Within r2SCAN+rVV10, Ca5GeBi2 (space group Pnma) is found to have a formation energy from the elements of -0.97 eV per atom.

Within r²SCAN, CdAmTiSbO₇ (space group Imma) is found to have a formation energy from the elements of -2.49 eV per atom.